Calculated properties

r2SCAN gives S substituting for As (site 1 of 2) in Ga3NPAs (space group P3m1) (1 in 8) (remark: doubtful: the moment doesn't fit the electron count, so bands are partly filled on this k-mesh) a net spin moment of the cell of 0.556 μB and a largest spin moment on one atom of 0.035 μB.
MS-B86bl predicts that Ti incorporated on the Ca sublattice (Ti_Ca) in ilmenite-type calcium stannate (on 1 of 8 sublattice sites) has a net spin moment of the cell of 1.926 μB and a largest spin moment on one atom of 1.527 μB.
HSE06 predicts that Ge incorporated on the P sublattice (Ge_P) (site 1 of 3) in AlB4P3As2 (space group R3m, No. 160) (on 1 of 12 sublattice sites) (remark: doubtful) has a net spin moment of the cell of 0.000 μB and a largest spin moment on one atom of 0.000 μB.
r2SCAN gives Cu incorporated on the Zn sublattice (Cu_Zn) in LiZn2GaO4 (space group I-42m, No. 121) (on 1 of 8 sublattice sites) a net spin moment of the cell of 1 μB.
r2SCAN gives Re incorporated on the Zr sublattice (Re_Zr) (4-fold site) in Zr3GeO8 (space group I-42m, No. 121) (8.33% Re substitution) a net spin moment of the cell of 1 μB.
rVV10 predicts that Nb incorporated on the As sublattice (Nb_As) (3-fold site) in arsenic triselenide (space group C2/m, No. 12) (on 1 of 12 sublattice sites) (remark: doubtful: the moment doesn't fit the electron count, so bands are partly filled on this k-mesh) has a net spin moment of the cell of 0.500 μB and a largest spin moment on one atom of 0.361 μB.
r2SCAN+D3(BJ)-ATM gives Mg incorporated on the Lu sublattice (Mg_Lu) in scheelite lutetium phosphate (on 1 of 4 sublattice sites) a net spin moment of the cell of 1 μB and a largest spin moment on one atom of 0.090 μB.
HSE06 predicts that Cd6Hg2PS7 (space group Cmm2, No. 35) (middle dopant pair) (remark: doubtful) has a net spin moment of the cell of 2 μB.
PBEsol gives P substituting for Se (site 1 of 4) in Mg3Cd3Se4Te2 (space group P3m1) (1 in 16) (remark: doubtful: the moment doesn't fit the electron count, so bands are partly filled on this k-mesh) a net spin moment of the cell of 0.528 μB and a largest spin moment on one atom of 0.044 μB.
r2SCAN+D3(BJ) predicts that Ru incorporated on the Ge sublattice (Ru_Ge) in germanium disulfide (space group P4_2/nmc, No. 137) (on 1 of 8 sublattice sites) (remark: doubtful) has a net spin moment of the cell of 1.999 μB and a largest spin moment on one atom of 0.954 μB.
PBEsol gives a neutral missing Os atom (v_Os) in Rb2OsO2F4 (space group C2/m, No. 12) (36-atom supercell) (remark: doubtful) a net spin moment of the cell of 2 μB.
r2SCAN gives the neutral In self-interstitial (In_i) in In3GaAl3N7 (space group R3m, No. 160) (42-atom supercell) (remark: doubtful) a net spin moment of the cell of 0.250 μB and a largest spin moment on one atom of 0.025 μB.
PBEsol predicts that Sb substituting for Bi in BiCrO3 (space group Pnma) (1 in 8) (remark: not the ground state) has a net spin moment of the cell of 24 μB and a largest spin moment on one atom of 2.495 μB.
PBEsol gives Bi substituting for Te in Li8N2Te (space group I41md) (1 in 4) (remark: doubtful) a net spin moment of the cell of 0.365 μB and a largest spin moment on one atom of 0.043 μB.
r2SCAN gives a neutral missing Pd atom (v_Pd) (site 3 of 4) in MnPd9Ga2 (space group P4/mmm, No. 123) (48-atom supercell) (remark: not the ground state; doubtful) a net spin moment of the cell of 18.02 μB.
r2SCAN gives a neutral K vacancy (6-fold site) in K3CrH6 (space group Fm-3m) (40-atom cell) a net spin moment of the cell of 11 μB and a largest spin moment on one atom of 2.206 μB.